Calculated properties

H2O* → OH* + H* step on the (211) facet of Rh precovered with 1.7 hfac per nm², 1.78 nm² cell, hfac: hexafluoroacetylacetonate
functional: rev-vdW-DF2
remark: this method missed its lab check on clean surfaces' barriers; the layer rearranges into a lower form than its reference; the layer has a lower arrangement that the search missed; counts from the reactant's rearranged layer; the search may have missed a lower arrangement of the layer
activation energy (Ea) relative to the adsorbed reactant state: 1.09 eV

the reaction Ru(chd)* → Ru* + chd* on Al/Ru-terminated RuAl(110), chd: 1,3-cyclohexadiene
functional: rev-vdW-DF2
remark: this method missed its lab check
activation energy (Ea) relative to the adsorbed reactant state: 0.92 eV

reaction SiH4* → SiH3* + H* on Co/Si-terminated CoSi(100) precovered with 1.9 (Cp) per nm², 1.56 nm² cell
functional: rev-vdW-DF2
remark: this method missed its lab check on clean surfaces' barriers
activation energy (Ea) relative to the adsorbed reactant state: 0.15 eV
reverse barrier referenced to the products adsorbed separately: 0.54 eV
apparent activation barrier, referenced to the gas-phase reactant: -1.00 eV

reaction AlH3(N(CH3)3)* → AlH3* + N(CH3)3* on Al/Ni-terminated NiAl(110) precovered with 0.6 iPr-amd per nm², 1.64 nm² cell, iPr-amd: N,N'-diisopropylacetamidinate
functional: RPBE//rev-vdW-DF2
remark: only an estimate, as no saddle converged
activation energy (Ea) relative to the adsorbed reactant state: 0.69 eV
apparent activation barrier, referenced to the gas-phase reactant: -0.26 eV

formation of HCO* and OH* from HCOOH* on molybdenum (321) precovered with C6H6 at an areal density of 1.2 × 10¹⁴ cm⁻², 1.67 nm² cell
functional: RPBE//rev-vdW-DF2
activation energy (Ea) relative to the adsorbed reactant state: 0.49 eV
reverse barrier referenced to the products adsorbed separately: 1.96 eV

loss of H from SiH2Cl2* giving SiHCl2* + H* on Si-terminated MnP-type RhSi(011), axes b < a < c, pre-dosed with 12.6 Si per nm², 1.58 nm² cell
functional: optB88-vdW//rev-vdW-DF2
remark: the same calculation in rev-vdW-DF2 missed its lab check on clean surfaces' barriers; the search may have missed a lower arrangement of the layer
activation energy (Ea) relative to the adsorbed reactant state: 0.51 eV
reverse barrier referenced to the products adsorbed separately: 1.25 eV
apparent activation barrier, referenced to the gas-phase reactant: 0.00 eV

decomposition of adsorbed Hf(NH3)Br2 to adsorbed HfBr2 and adsorbed NH3 on Hf/N-terminated HfN(100)
functional: optB88-vdW//rev-vdW-DF2
remark: the same calculation in rev-vdW-DF2 missed its lab check
activation energy (Ea) relative to the adsorbed reactant state: 0.74 eV

reaction Ru(C6H6)(tmm)* → Ru(CH2C(CH)CH2)(C6H6)* + H* on Ru(0001) precovered with 7.5 CO per nm², 1.59 nm² cell, tmm: trimethylenemethane
functional: rev-vdW-DF2
remark: this method missed its lab check on clean surfaces' barriers
activation energy (Ea) relative to the adsorbed reactant state: 0.43 eV
transition-state destabilisation relative to the clean surface, both energies referenced to the gas (positive = less stable): -0.38 eV

the reaction cyclo[CH(SiH)CHCHCHCH]* → cyclo[CH(Si)CHCHCHCH]* + H* on Si/Ti-terminated Ti5Si3(0001)
functional: rev-vdW-DF2
remark: this method missed its lab check; the program warned about an electronic state; the barrier may be too low, as DFT didn't follow the whole path; the barrier may be far too high, as the path may not begin at the reactant's lowest pose
activation energy (Ea) relative to the adsorbed reactant state: 0.57 eV

Si(CH3)3(N(C(CH3)(NCH3))(CH3))* → Si(CH3)2(N(C(CH3)(NCH3))(CH3))* + CH3* on Co(0001)
functional: optB88-vdW//rev-vdW-DF2
remark: the same calculation in rev-vdW-DF2 missed its lab check
activation energy (Ea) relative to the adsorbed reactant state: 0.89 eV
apparent activation barrier, referenced to the gas-phase reactant: -0.54 eV

reaction IrCp(CO)2* → Ir(CO)2* + (Cp)* on Ir(111) precovered with 5.0 O per nm², 1.61 nm² cell
functional: rev-vdW-DF2
remark: this method missed its lab check on clean surfaces' barriers; an adsorbate's ring lies on the surface, and has nearly left its metal; DFT didn't follow the whole path
activation energy (Ea) relative to the adsorbed reactant state: 0.41 eV

reaction Al(iPr-amd)(C2H5)2* → Al(iPr-amd)(C2H5)* + C2H5* on Al/Cu-terminated θ-CuAl2(101), iPr-amd: N,N'-diisopropylacetamidinate
functional: r2SCAN+rVV10//rev-vdW-DF2
remark: the same calculation in rev-vdW-DF2 missed its lab check
activation energy (Ea) relative to the adsorbed reactant state: 0.19 eV
apparent activation barrier, referenced to the gas-phase reactant: -0.99 eV

SiH2SiH2* decomposition to 2 SiH2* over silicon-terminated HfSi(210) (axis convention b < c < a)
functional: optB88-vdW//rev-vdW-DF2
remark: the same calculation in rev-vdW-DF2 missed its lab check
activation energy (Ea) relative to the adsorbed reactant state: 0.87 eV

AlI3(ads) → AlI2(ads) + I(ads) on Al3Ti(110) (Al termination, F precoverage 15.0 nm⁻²), 1.4 nm² cell
functional: optB88-vdW//rev-vdW-DF2
remark: the same calculation in rev-vdW-DF2 missed its lab check on clean surfaces' barriers; the surface itself rearranges; it may split as it lands; the layer has a lower arrangement that the search missed; the layer rearranges into a higher form than its reference, and a lower one may exist; may include a further rebuilding of the surface; only an estimate, as no saddle converged
activation energy (Ea) relative to the adsorbed reactant state: 1.29 eV

reaction SiH3Cl* → SiH2Cl* + H* on Si-terminated PtSi(011) (axes b < a < c) precovered with 4.4 PF3 per nm², 1.58 nm² cell
functional: rev-vdW-DF2
remark: this method missed its lab check on clean surfaces' barriers; the layer rearranges into a lower form than its reference; the layer has a lower arrangement that the search missed; counts from the reactant's rearranged layer; the search may have missed a lower arrangement of the layer
activation energy (Ea) relative to the adsorbed reactant state: 0.12 eV

surface reaction Ta(CH3)3Cl2* → Ta(CH2)(CH3)2Cl2* + H* over Al-terminated Al3Ta(110) with a preadsorbed H density of 17.2 per nm², 1.4 nm² cell
functional: r2SCAN+rVV10//rev-vdW-DF2
remark: the same calculation in rev-vdW-DF2 missed its lab check on clean surfaces' barriers; the surface itself rearranges; the layer rearranges into a higher form than its reference, and a lower one may exist; the search may have missed a lower arrangement of the layer; may include a further rebuilding of the surface; a lower path may have been missed
activation energy (Ea) relative to the adsorbed reactant state: 1.72 eV
apparent activation barrier, referenced to the gas-phase reactant: 0.81 eV